Computed values

We ran r2SCAN+D4 on HfSe5 (space group #63) (orbitals: Hf Se) and found that its isolated-layer ionization energy IE (work function if metallic) is 5.11 eV, its work function difference ΔΦ between the two faces of a free-standing layer is 0.00 eV, its computed Eg(monolayer) − Eg(bulk) is 0.00 eV, its isolated-layer net areal moment density m/A is 0 μB per nm² and its exfoliation energy is 13.8 meV Å⁻².